Computed values

[PBE] AlBa3As3 [Cmce], shear strain of +1.5% between the [010] and [001] directions: hole mass (harmonic mean over directions) = 0.819 m_e, energy relative to the unstrained cell = 0.455 meV/atom, shear stress = 0.280 GPa